According to G0W0@ωB97X-D3(BJ)//ωB97X-D3(BJ), gaseous PGMEA (name: 1-methoxy-2-propyl acetate) (remark: not checked against measurements) has a vertical ionization energy from occupied level 25 (counted from the HOMO, degenerate levels as one) of 32.0 eV and a vertical ionization energy from occupied level 26 (counted from the HOMO, degenerate levels as one) of 33.7 eV.
At the G0W0@ωB97X-D3(BJ)//ωB97X-D3(BJ) level, gaseous HfCl4(py) (name: tetrachloro(pyridine)hafnium) (remark: not checked against measurements) shows a vertical ionization energy from occupied level 25 (counted from the HOMO, degenerate levels as one) of 26.4 eV and a vertical ionization energy from occupied level 26 (counted from the HOMO, degenerate levels as one) of 30.4 eV.
At the G0W0@ωB97X-D3(BJ)//ωB97X-D3(BJ) level, gaseous Co(CO)2(NO)(py) (name: dicarbonyl(nitrosyl)(pyridine)cobalt) (remark: not checked against measurements; spin-contaminated) shows a vertical ionization energy from occupied level 25 (counted from the HOMO, degenerate levels as one) of 16.3 eV, a vertical ionization energy from occupied level 26 (counted from the HOMO, degenerate levels as one) of 16.9 eV, a vertical ionization energy from occupied level 27 (counted from the HOMO, degenerate levels as one) of 17.0 eV, a vertical ionization energy from occupied level 28 (counted from the HOMO, degenerate levels as one) of 18.5 eV, a vertical ionization energy from occupied level 29 (counted from the HOMO, degenerate levels as one) of 18.6 eV and a vertical ionization energy from occupied level 30 (counted from the HOMO, degenerate levels as one) of 18.8 eV.
According to G0W0@ωB97X-D3(BJ)//ωB97X-D3(BJ), gaseous Cu(acac)(PF3) (name: (acetylacetonato)(trifluorophosphine)copper) (remark: not checked against measurements) has a vertical ionization energy from occupied level 25 (counted from the HOMO, degenerate levels as one) of 22.5 eV, a vertical ionization energy from occupied level 26 (counted from the HOMO, degenerate levels as one) of 23.0 eV, a vertical ionization energy from occupied level 27 (counted from the HOMO, degenerate levels as one) of 23.7 eV, a vertical ionization energy from occupied level 28 (counted from the HOMO, degenerate levels as one) of 24.4 eV, a vertical ionization energy from occupied level 29 (counted from the HOMO, degenerate levels as one) of 31.1 eV and a vertical ionization energy from occupied level 30 (counted from the HOMO, degenerate levels as one) of 38.8 eV.
At the G0W0@ωB97X-D3(BJ)//ωB97X-D3(BJ) level, gaseous WO2(OtBu)2 (name: bis(tert-butoxo)dioxotungsten) (remark: not checked against measurements) shows a vertical ionization energy from occupied level 25 (counted from the HOMO, degenerate levels as one) of 30.9 eV.
According to G0W0@ωB97X-D3(BJ)//ωB97X-D3(BJ), gaseous Rh(hfac)(C2H4) (name: (ethylene)(hexafluoroacetylacetonato)rhodium) (remark: not checked against measurements) has a vertical ionization energy from occupied level 25 (counted from the HOMO, degenerate levels as one) of 20.2 eV, a vertical ionization energy from occupied level 26 (counted from the HOMO, degenerate levels as one) of 20.5 eV, a vertical ionization energy from occupied level 27 (counted from the HOMO, degenerate levels as one) of 21.1 eV, a vertical ionization energy from occupied level 28 (counted from the HOMO, degenerate levels as one) of 22.1 eV, a vertical ionization energy from occupied level 29 (counted from the HOMO, degenerate levels as one) of 23.8 eV and a vertical ionization energy from occupied level 30 (counted from the HOMO, degenerate levels as one) of 24.6 eV.